Calculated properties

α-cristobalite SiO2(101) with 4.9 single silanols per nm², band of the Hf-O stretch of O bonded to Hf (one mode per cell) at the reacting site after the step O-HfCl3* + O → O-HfOCl2* + Cl (earlier: HfCl4 binds at O-H and loses Cl as HCl), 1.6 nm² cell; rev-vdW-DF2 (remark: not checked against measurements; the product may have lower forms); IR band intensity per simulation cell (electric field along the surface normal): 11 km/mol